compound & symmetry & method & result \\
\hline
CsLiFeS2 & Cmme & r2SCAN & electron mass (along a) 1.6 m_e \\
AtAuBa₂ & No. 166 & r2SCAN+rVV10 & interband ε2 (0.5 eV) 45; interband ε2 (0.75 eV) 18; interband ε2 (1 eV) 15; interband ε2 (1.25 eV) 5.9; interband ε2 (1.5 eV) 4.7; interband ε2 (2 eV) 4.8 \\
CLaNRh & No. 129 & r2SCAN & mean Bader basin volume (La) 19.2 Å³; mean Bader basin volume (Rh) 14.7 Å³; mean Bader basin volume (C) 7.4 Å³; mean Bader basin volume (N) 13.2 Å³ \\
Ca2Mn2O2SeS & Cm & r2SCAN & calculated least direct gap 2.60 eV \\
ScMg2Pt2 & Pmmn & r2SCAN & calculated band gap with spin-orbit coupling 0.00 eV \\
RaCuAmS3 & Cmcm & r2SCAN & band centre from the Fermi level (filled shells, S 3p) -3.08 eV \\
F₆FrNp & No. 2 & r2SCAN+U & nearest neighbours (Np–F) 2.07 Å; nearest neighbours (Fr–F) 3.16 Å \\
Bi₂Rh₂ScTa & No. 31 & r2SCAN & quadrupole coupling size (Ta) 198 MHz; highest NQR line (Ta) 38.8 MHz \\